First-principles data

According to r²SCAN+rVV10, the reaction [C6H14Si]H* + RuO4 → [C6H14Si]ORuO2(OH)* at a full inhibitor layer of butyl(dimethylamino)dimethylsilane (bound by SiMe2(nBu)(NMe2) + H* → SiC6H15* + C2H7N; 0.7 per nm²) on methylated a-SiO2 representing SiOCH, with surface densities of 2.8 nm⁻² for Si-CH3 and 1.4 nm⁻² for OH (supercell area of 1.45 nm²) (remark: one patch of a glass that a learned potential made; the slab may have a lower form) has a Bader net atomic charge of the reacting C at the saddle point of -0.08 e and a Bader net atomic charge of the reacting H at the saddle point of 0.39 e.
At the PBE0-D3(BJ)/SMD//B3LYP-D4 with no outer waters level, the aqueous equilibrium [Zr(OH)4(H2O)2] + H2O2 ⇌ [Zr(O2)(OH)2(H2O)2] + 2 H2O (ligand, in any protonation state: peroxide) (remark: not checked against measurements, and ωB97M-V/SMD's mean absolute error on binding constants is 8.1 log units) shows a log10 equilibrium constant (25 °C) of 3.2.
According to PBEsol ΔSCF on HSE06 geometries, an Al atom (bonded to 4 O at 1.77 to 1.91 Å and 1 N at 1.99 Å; bonded to the added N; 5.1 Å into the amorphous Al2O3 from the interface) at an O vacancy with added N (charge -1; 5.3 Å into the amorphous Al2O3 from the interface) in a stack of amorphous Al2O3 on amorphous In3GaZn2O8 (remark: atoms' shifts narrowly missed their lab check; one small model of the interface; the frozen core made Al's shifts 12% off in test molecules) has an Al 2p binding energy shift relative to the average inside the defect-free amorphous Al2O3 of -1.06 eV, an initial-state Al 2p CLS vs. the mean line of the defect-free a-Al2O3 interior of -1.01 eV and a core-hole relaxation contribution to the Al 2p chemical shift vs. the defect-free a-Al2O3 interior average of -0.05 eV.
According to transition-state theory on rev-vdW-DF2//r²SCAN+rVV10, the reaction BuPO3H2 → O2P(OH)Bu* + H* (by O-H scission; BuPO3H2 = butylphosphonic acid) on clean (111) surface of copper (10 Pa gas pressure, 1.48 nm² cell) (remark: this method missed its lab check on sticking probabilities) has an Arrhenius parameter Ea for the rate constant from the adsorbed state at 250 °C of 0.53 eV, a common logarithm of the forward reaction rate coefficient (per second, from the adsorbed state) at 250 °C of 8.0, a log10 of the back-reaction rate constant in s⁻¹ at 250 °C of 5.9 and a log10 of the reactive sticking coefficient at 250 °C of -1.2.
At the r²SCAN level, an unsupported nanowire of diameter 1.26 nm with its axis along [110], made of MoSi2 (I4/mmm, no. 139) (42 atoms/cell, cell formula Mo14Si28, 300 K, I ∥ wire axis) (remark: not checked against measurements; magnetic here, unlike the bulk, perhaps spuriously; functionals differ widely on its moments; its moments gain little, and may vanish with more k-points) shows a Sharvin conductance of 2.94 G₀, a G_ballistic/A of 0.184 ×10¹⁵ S/m², a ballistic conductance per unit area relative to bulk of 1.63, a conductivity relative to bulk at the same constant relaxation time of 0.655 and a majority-spin fraction of the ballistic conductance of 45 %.
At the BEEF-vdW on rev-vdW-DF2 geometries level, an ordered monolayer of the alcohol C4H10O (R-OH → RO* + ½ H2, R = butyl) on bare Ru(0001) (4.54 molecules per nm², 2 per cell) (remark: not checked against measurements) shows a ΔE_rxn per molecule (vs uncoated surface + gas, negative if favourable) of -0.63 eV and a φ (uncoated substrate) of 5.23 eV.
At the HSE level, Y on Zn's site in zinc-blende ZnSe (F-43m) (remark: this method missed its lab check) shows a highest stable charge q of 1 e and a lowest stable net charge of 0.00 e.
At the GGA-PBEsol level, P21/c-phase HfO2 with 3.12% of the cation sites taken by Gd and 1.56% of the anion sites taken by F (zero stress, one Hf31GdO63F special quasirandom structure (SQS)) (remark: not checked against measurements) shows an energy relative to the polar orthorhombic Pca2_1 phase of -56.5 meV per formula unit.
According to binary-encounter-Bethe (BEB) theory on Hartree-Fock orbitals with an ωB97M-V threshold, gaseous RuEt(CO)2 (name: dicarbonyl(ethyl)ruthenium) (remark: not checked against measurements; Hartree-Fock's electronic state may differ from DFT's) has a σ_max (total electron-impact ionization) of 15.9 Å² and an electron energy E_max at peak ionization cross section of 83 eV.
At the rev-vdW-DF2 level, anti-aligned bilayer PtS2 under interlayer sliding (initial stacking AbC AcB, final stacking AbC BaC) (stacking listed bottom to top, anions in uppercase) (remark: not checked against measurements) shows a unit-cell parameter frozen at the single-layer value of 3.547 Å, a change in electrostatic potential difference across the slab (vacuum above minus vacuum below) of -210.6 mV, a switchable 2D polarization (half the absolute change in out-of-plane dipole moment per unit area) of 0.933 pC/m, a monolayer 2D elastic constant C11 of 86.3 N/m and a monolayer 2D elastic constant C12 of 23.8 N/m.
According to GGA-PBEsol, a (21-31) twin boundary in hcp osmium (remark: not checked against measurements) has a work of separation (W_sep) of 6.36 J m⁻².
According to B3LYP-D4/C-PCM, the intermediate in the aqueous cleavage of the Si-H bond of Si(OH)-H on an edge of a ten-atom cage cut from silicon and capped with H, as on a (100) face (a cluster model of silicon) by water (3 further explicit waters, in pure water, associative path; at this point: adduct) has an interatomic distance r(Si-H) for the bond to the departing group of 1.502 Å.
At the r²SCAN ΔSCF on r²SCAN+rVV10 geometries level, a surface N atom (bonded to 3 Al, and to Si of the adsorbate; 0.2 Å above the adsorbate-free surface's top heavy atom) beside reacted SiMe3(NMe2) (split into C4H12NSi (on Al and N) and CH3 (on Al)) on bare AlN(10-10) (coverage 1.08 per nm²) (remark: its lab check passed, but had no case like this; other products may be lower) shows a binding energy Eb of the nitrogen 1s level with respect to the vacuum level of the surface without adsorbates (calibrated to one measured line) of 402.08 eV, a N 1s binding energy shift relative to the substrate peak of 0.98 eV, an initial-state contribution to the N 1s core-level shift relative to the substrate peak of 0.83 eV and a final-state term of ΔEB(N 1s) relative to the substrate peak of 0.15 eV.
According to ωB97M-V/C-PCM//B3LYP-D4, the aqueous cleavage of the Si-N bond of Si(NH2)3-N(SiH3)2 (a cluster model of silicon nitride) by H3PO4 with H3O⁺ (3 further explicit waters, etchant at 1 mol/L, its parts already together, associative path) (remark: this method missed its lab check) has a complexation free energy at 25 °C (reactant complex minus separated reactants) of -34.3 kJ/mol, a ΔG_TS1 relative to the sum of the isolated reactants (Si–O bond making, T = 25 °C) of -14.8 kJ/mol, a free-energy difference at 25 °C (first intermediate, an adduct, minus separated reactants) of -97.5 kJ/mol, a Gibbs energy ΔG of the 2nd intermediate (addition complex) relative to the infinitely separated reactants at 25 °C of -68.5 kJ/mol, a ΔG‡ for Si-O bond formation via TS3 measured from the separated reactants at 25 °C of -63.5 kJ/mol and a free energy of adduct intermediate IM3 with respect to the isolated reactants at 25 °C of -101.3 kJ/mol.
According to ωB97M-V//PBE0-D3(BJ), the gas-phase reaction HfCp(OiPr)3 → HfCp(OH)(OiPr)2 + propene (remark: not checked against measurements) has a ΔH‡ (298 K), one step of 263.3 kJ/mol, a one-step activation free energy at 298 K and 1 bar of 261 kJ/mol, a one-step activation free energy at 500 K and 1 bar of 259 kJ/mol and a one-step activation free energy at 700 K and 1 bar of 257 kJ/mol.
According to r²SCAN, 4H-SiC (4H in Ramsdell notation) has a frequency of the highest phonon mode of 29.2 THz, an angle-averaged slow transverse acoustic (STA) wave speed of 7.40 km/s, a directionally averaged fast transverse sound velocity of 7.89 km/s and a longitudinal speed of sound vL averaged over all directions of 12.6 km/s.